First-principles data

LaC8 (space group P6/mmm), (10-11) surface, 12.7 Å film | PBEsol | surface energy σ: 1.61 J/m²